crystal  case  functional  remark  result
the reaction TiHBr3* → TiBr3* + H* on Al-terminated Al3Ti(110)  -  rev-vdW-DF2  this method missed its lab check  activation barrier from the adsorbed reactant 0.73 eV
reaction Mo(PhEt)2* → Mo(PhEt)* + PhEt* on Mo(321)  PhEt: ethylbenzene  RPBE//rev-vdW-DF2  the barrier may be too low, as DFT didn't follow the whole path  activation barrier from the adsorbed reactant 0.27 eV; energy of the transition state relative to the gas-phase reactant -2.62 eV
the reaction cyclo[CH2CH2CH2CH2CHCH]* → cyclo[CH2CH2CH2CHCHCH]* + H* on Ru(10-15)  -  RPBE//rev-vdW-DF2  -  activation barrier from the adsorbed reactant 0.09 eV; energy of the transition state relative to the gas-phase reactant -0.52 eV
SiFI₂(ads) → SiI₂(ads) + F(ads) on Si-terminated PtSi(011) (axes b < a < c)  -  optB88-vdW//rev-vdW-DF2  the same calculation in rev-vdW-DF2 missed its lab check  activation barrier from the adsorbed reactant 0.61 eV
formation of MoO(NH)Cl₃* and Cl* from MoO(NH)Cl₄* on the Mo/N-terminated β-Mo₂N(001) slab  -  r2SCAN+rVV10//rev-vdW-DF2  the same calculation in rev-vdW-DF2 missed its lab check  activation barrier from the adsorbed reactant 0.03 eV
CHC(O)CH₂O* → CHC(O)CHO* + H* on Cu(111)  -  RPBE//rev-vdW-DF2  -  activation barrier from the adsorbed reactant 1.12 eV
AlH₃F* → AlH₃* + F* on W(110)  -  rev-vdW-DF2  this method missed its lab check  activation barrier from the adsorbed reactant 1.08 eV
CCHCHCHCCH₂CH₂CO* → CCHCHCHCCHCH₂CO* + H* on Rh(211)  -  RPBE//rev-vdW-DF2  -  activation barrier from the adsorbed reactant 0.88 eV